{"compound": "α-PtO2", "space_group": "P63mc, No. 186", "method": "evGW@r2SCAN", "theoretical smallest direct gap [eV]": 3.760}
{"compound": "tetragonal InAgGeSe4", "space_group": "I-4, No. 82", "system": "under uniaxial strain of +1% in the [001] direction", "method": "r2SCAN-L", "theoretical smallest direct gap [eV]": 1.159}
{"compound": "chalcopyrite Ga0.5Al0.5N", "system": "-2.25% biaxial strain parallel to (001), zero out-of-plane strain", "method": "PBEsol", "theoretical smallest direct gap [eV]": 3.162}
{"compound": "rhombohedral Zn4MgSe3Te2", "space_group": "R3m, No. 160", "method": "PBEsol", "theoretical smallest direct gap [eV]": 0.543}